r2SCAN predicts that YMgNi$_{17}$ (R3m) has a plasma energy ħω_p of 3.38 eV, a r.m.s. Fermi speed of 2.36 ×10⁵ m/s, an interconnect figure of merit ρλ of 14.0 ×10⁻¹⁶ Ω m², an ω$_p$,min of 3.31 eV, a largest principal plasma frequency of 3.50 eV and a product of bulk resistivity and mean free path (ρ$_{0λ}$) along the optimal axis of 12.5 ×10⁻¹⁶ Ω m².
r2SCAN predicts that LuNbN$_2$ (P6$_3$/mmc) has an energy above hull (E$_{hull}$) of 0.0 meV atom⁻¹, a cohesive energy E$_c$ of 6.83 eV atom⁻¹ and a volumetric mass density of 10.55 g/cm³.
r2SCAN gives Mg$_2$Ag$_6$Zn (P4$_2$/mnm) a shortest Ag–Zn bond length of 2.73 Å and a shortest Mg–Ag bond length of 2.84 Å.
r2SCAN predicts that Mn$_3$TiSe$_6$ (R3) has a product of resistivity and electron mean free path along the least favourable axis of 54.6 ×10⁻¹⁶ Ω m² and a current spin polarisation P of 100 %.